Crystal, Space group, Case, Functional, Remark, Result
"hydroxylated monoclinic ZrO2(-111), with 4.5 bridging OH per nm²", -, "etch step *Zr + *OH + HF(g) + NH3(g) → *Zr-F + H2O(g) + NH3(g) (HF turning OH into H2O, with NH3 as the proton's relay), surface unit cell of 1.33 nm²", HSE06-D3(BJ)//r2SCAN+rVV10, not checked against measurements; no saddle was found; the barrier from the intact adsorbed state is unknown, "overall barrier (largest rise from any state to a later one, desorption included) 1.80 eV"
amorphous In-Ga-Zn oxide (In:Ga:Zn = 1:3:2), -, "O atom (neighbours Ga at 1.89 Å (which has 5 O), Zn at 1.97 Å (4 O), In at 2.02 Å (4 O); 3.06 Å from the defect) at an O vacancy holding two H (charge 0; as two H on metals; the missing O was bonded to 2 In, 1 Ga and 1 Zn; nearest metals In at 1.6 Å, Ga at 1.8 Å, Zn at 2.7 Å, In at 3.3 Å and Ga at 3.8 Å)", LAK on r2SCAN geometries, such values missed their lab check; a learned potential made the glass; the structure isn't a minimum in HSE06; includes a lasting rearrangement of the glass, quadrupole coupling C_Q of ¹⁷O 4.42 MHz; field-gradient asymmetry η 0.27
NbZn16, Cmcm, -, r2SCAN+rVV10//rev-vdW-DF2, not checked against measurements, harmonic free energy of formation at 200 °C -0.045 eV/atom; harmonic free energy of formation at 300 °C -0.043 eV/atom; harmonic free energy of formation at 400 °C -0.041 eV/atom
gas-phase dissociative electron attachment e⁻ + GeMe2Br2 → GeMe2Br + Br⁻, -, -, r2SCAN-D4//ωB97X-D3(BJ), not checked against measurements, thermochemical threshold energy at 0 K 0.27 eV
GaAs (F-43m) with Ge on 6.25% of the As sites (1.4×10²¹ cm⁻³), -, "periodic array of neutral dopants, at the undoped r2SCAN lattice, no spin-orbit coupling", LAK on r2SCAN geometries, not checked against measurements, Fermi level below the valence band edge (undoped host with as many holes in rigid bands) 0.342 eV; density of states at the Fermi level (undoped host with as many holes in rigid bands) 6.5e+21 per eV per cm³
Re single atom on freestanding graphene with a V6 hole (one C6 ring removed) edged by 6 substitutional O atoms, -, -, r2SCAN+rVV10, this method missed its lab check, energy relative to bulk Re (at the transition state for passing through) 8.01 eV; energy relative to an adatom on the pristine sheet (at the transition state for passing through) 0.21 eV
isolated neutral Sb–Xe atom pair, -, "ΔE = E_pair − ΣE_atom, lowest electronic state identified", scalar-relativistic LDA, not checked against measurements, interaction energy (1.4 Å apart) 69.60 eV; interaction energy (1.5 Å apart) 49.02 eV; interaction energy (1.6 Å apart) 34.50 eV; interaction energy (1.8 Å apart) 16.88 eV; interaction energy (2 Å apart) 8.091 eV; interaction energy (2.2 Å apart) 3.826 eV
GaN, -, "rhodium interstitial (Rh_i), μ_tot(q = +1) = 2 μB, μ_tot(q = 0) = 1 μB", HSE06 + one-dimensional multiphonon theory, "one vibration describes it poorly; from an extrapolated curve; such values missed their lab check badly, and real capture can be far faster", direct multiphonon capture cross-section at 300 K (hole capture at charge 0) 2.8e-23 cm²; direct multiphonon capture cross-section at 150 K (hole capture at charge 0) 6.9e-24 cm²; direct multiphonon capture cross-section at 450 K (hole capture at charge 0) 1.3e-22 cm²; direct multiphonon capture coefficient at 300 K (hole capture at charge 0) 2.8e-16 cm³/s; activation energy of the capture cross-section near 300 K (hole capture at charge 0) 0.08 eV
AlN, -, "interstitial nitrogen (N_i), minimum-energy configuration at every charge state", DD-r2SCAN, not checked against measurements, transition level above valence band (0/-1) 3.22 eV; pressure coefficient of the transition level's height above the valence band (0/-1) -5 meV/GPa; pressure coefficient of the transition level's depth below the conduction band (0/-1) 48 meV/GPa
InGaZnO4 in a low-density amorphous state at 4.75 g/cm³, -, "Ga atom (bonded to 4 O at 1.82 to 1.84 Å), quenched sample no. 3, free of defects", HSE06 on r2SCAN geometries, such values missed their lab check; a learned potential made the glass, quadrupole coupling C_Q of ⁷¹Ga -10.1 MHz
TaP, I41md, "free-standing 1.16 nm thick (100) film, 7 atomic layers, 300 K, current along [010], by projection on atomic spheres", r2SCAN, "magnetic here, unlike the bulk, perhaps spuriously", "share of the ballistic conductance (layer 7 from the top, Ta/P) 20.8 %"
overall reaction IrF6(g) + (4/5) Si2H6(g) = IrSi(s) + (3/5) SiHF3(g) + (21/5) HF(g), -, -, ωB97M(2) with measured sublimation enthalpies and rev-vdW-DF2's formation energy of the solid, the same calculation in ωB97M-V missed its lab check, reaction enthalpy at 298 K -11.15 eV